{"formula": "α-zirconium diantimonide", "case": "r2SCAN structure, axes c < a < b", "xc": "PBEsol + Boltzmann transport with a constant mean free path", "remark": "the same calculation in r2SCAN missed its lab check; the mean Hall coefficient's sign depends on the scattering that is assumed; so anisotropic that a polycrystal's value can lie far from the mean", "ordinary weak-field Hall coefficient at 295 K (negative if electron-like) (field along a) [×10⁻¹⁰ m³/C]": 20.9, "ordinary weak-field Hall coefficient at 295 K (negative if electron-like) (field along b) [×10⁻¹⁰ m³/C]": 14.0, "ordinary weak-field Hall coefficient at 295 K (negative if electron-like) (field along c) [×10⁻¹⁰ m³/C]": -41.9, "ordinary weak-field Hall coefficient at 295 K (negative if electron-like) (averaged over directions) [×10⁻¹⁰ m³/C]": -2.33}
{"formula": "BaPd2P2", "sg": "P4/mmm", "case": "r2SCAN structure", "xc": "r2SCAN + Boltzmann transport with a constant mean free path", "remark": "this method missed its lab check; so anisotropic that a polycrystal's value can lie far from the mean", "ordinary weak-field Hall coefficient at 295 K (negative if electron-like) (field along a) [×10⁻¹⁰ m³/C]": 3.31, "ordinary weak-field Hall coefficient at 295 K (negative if electron-like) (field along c) [×10⁻¹⁰ m³/C]": -1.32, "ordinary weak-field Hall coefficient at 295 K (negative if electron-like) (averaged over directions) [×10⁻¹⁰ m³/C]": 1.77}
{"formula": "TaPt2", "sg": "Cmcm", "case": "r2SCAN structure, axes c < b < a", "xc": "LAK + Boltzmann transport with a constant relaxation time", "remark": "the same calculation in r2SCAN missed its lab check on Hall coefficients for a constant mean free path", "ordinary weak-field Hall coefficient at 295 K (negative if electron-like) (field along a) [×10⁻¹⁰ m³/C]": 2.64, "ordinary weak-field Hall coefficient at 295 K (negative if electron-like) (field along b) [×10⁻¹⁰ m³/C]": 0.835, "ordinary weak-field Hall coefficient at 295 K (negative if electron-like) (field along c) [×10⁻¹⁰ m³/C]": 2.20, "ordinary weak-field Hall coefficient at 295 K (negative if electron-like) (averaged over directions) [×10⁻¹⁰ m³/C]": 1.89}
{"formula": "Li2LaTa2O7", "sg": "I4/mmm", "case": "r2SCAN structure", "xc": "HSE06 + Boltzmann transport with a constant relaxation time", "remark": "the same calculation in r2SCAN missed its lab check on Hall coefficients for a constant mean free path; the mean Hall coefficient's sign depends on the scattering that is assumed; so anisotropic that a polycrystal's value can lie far from the mean; numerically unsure, as it hardly conducts in one direction", "ordinary weak-field Hall coefficient at 295 K (negative if electron-like) (field along a) [×10⁻¹⁰ m³/C]": 5.48, "ordinary weak-field Hall coefficient at 295 K (negative if electron-like) (field along c) [×10⁻¹⁰ m³/C]": -8.70, "ordinary weak-field Hall coefficient at 295 K (negative if electron-like) (averaged over directions) [×10⁻¹⁰ m³/C]": 0.754}
{"formula": "L21 Ni2ZnGe", "case": "r2SCAN structure", "xc": "LAK + Boltzmann transport with a constant relaxation time", "remark": "the same calculation in r2SCAN missed its lab check on Hall coefficients for a constant mean free path", "ordinary weak-field Hall coefficient at 295 K (negative if electron-like) [×10⁻¹⁰ m³/C]": 0.556}
{"formula": "CaPt5", "sg": "P6/mmm", "case": "r2SCAN structure", "xc": "r2SCAN + Boltzmann transport with a constant mean free path", "remark": "this method missed its lab check; the mean Hall coefficient's sign depends on the scattering that is assumed; the bands' parts of the mean Hall coefficient nearly cancel, so unequal scattering could change even its sign", "ordinary weak-field Hall coefficient at 295 K (negative if electron-like) (field along a) [×10⁻¹⁰ m³/C]": -2.09, "ordinary weak-field Hall coefficient at 295 K (negative if electron-like) (field along c) [×10⁻¹⁰ m³/C]": -0.565, "ordinary weak-field Hall coefficient at 295 K (negative if electron-like) (averaged over directions) [×10⁻¹⁰ m³/C]": -1.58}
{"formula": "ordered Mg0.5Cd0.5Ag", "sg": "Fm-3m", "case": "r2SCAN structure", "xc": "PBEsol + Boltzmann transport with a constant mean free path", "remark": "the same calculation in r2SCAN missed its lab check", "ordinary weak-field Hall coefficient at 295 K (negative if electron-like) [×10⁻¹⁰ m³/C]": 0.581}
{"formula": "KAu4In2", "sg": "I4/mcm", "case": "r2SCAN structure", "xc": "HSE06 + Boltzmann transport with a constant mean free path", "remark": "the same calculation in r2SCAN missed its lab check; so anisotropic that a polycrystal's value can lie far from the mean", "ordinary weak-field Hall coefficient at 295 K (negative if electron-like) (field along a) [×10⁻¹⁰ m³/C]": -1.64, "ordinary weak-field Hall coefficient at 295 K (negative if electron-like) (field along c) [×10⁻¹⁰ m³/C]": 3.04, "ordinary weak-field Hall coefficient at 295 K (negative if electron-like) (averaged over directions) [×10⁻¹⁰ m³/C]": -0.081}
{"formula": "WC-type tantalum nitride", "case": "r2SCAN structure", "xc": "PBEsol + Boltzmann transport with a constant relaxation time", "remark": "the same calculation in r2SCAN missed its lab check on Hall coefficients for a constant mean free path; its Fermi surface is small, so slight doping could change this greatly", "ordinary weak-field Hall coefficient at 295 K (negative if electron-like) (field along a) [×10⁻¹⁰ m³/C]": 328, "ordinary weak-field Hall coefficient at 295 K (negative if electron-like) (field along c) [×10⁻¹⁰ m³/C]": 248, "ordinary weak-field Hall coefficient at 295 K (negative if electron-like) (averaged over directions) [×10⁻¹⁰ m³/C]": 302}
{"formula": "CaPd3O4", "sg": "Pm-3n", "case": "r2SCAN structure", "xc": "PBEsol + Boltzmann transport with a constant mean free path", "remark": "the same calculation in r2SCAN missed its lab check; it has a gap, or nearly one, in some functional, so may be no metal", "ordinary weak-field Hall coefficient at 295 K (negative if electron-like) [×10⁻¹⁰ m³/C]": -11.2}
{"formula": "Li2BaSi", "sg": "Pmmn", "case": "r2SCAN structure, axes a < c < b", "xc": "r2SCAN + Boltzmann transport with a constant relaxation time", "remark": "this method missed its lab check on Hall coefficients for a constant mean free path; its Fermi surface is small, so slight doping could change this greatly; the mean Hall coefficient's sign depends on the scattering that is assumed; so anisotropic that a polycrystal's value can lie far from the mean", "ordinary weak-field Hall coefficient at 295 K (negative if electron-like) (field along a) [×10⁻¹⁰ m³/C]": -114, "ordinary weak-field Hall coefficient at 295 K (negative if electron-like) (field along b) [×10⁻¹⁰ m³/C]": -126, "ordinary weak-field Hall coefficient at 295 K (negative if electron-like) (field along c) [×10⁻¹⁰ m³/C]": 240, "ordinary weak-field Hall coefficient at 295 K (negative if electron-like) (averaged over directions) [×10⁻¹⁰ m³/C]": -0.153}
{"formula": "Os2B3", "sg": "P63/mmc", "case": "r2SCAN structure", "xc": "LAK + Boltzmann transport with a constant relaxation time", "remark": "the same calculation in r2SCAN missed its lab check on Hall coefficients for a constant mean free path", "ordinary weak-field Hall coefficient at 295 K (negative if electron-like) (field along a) [×10⁻¹⁰ m³/C]": 4.28, "ordinary weak-field Hall coefficient at 295 K (negative if electron-like) (field along c) [×10⁻¹⁰ m³/C]": -0.906, "ordinary weak-field Hall coefficient at 295 K (negative if electron-like) (averaged over directions) [×10⁻¹⁰ m³/C]": 2.55}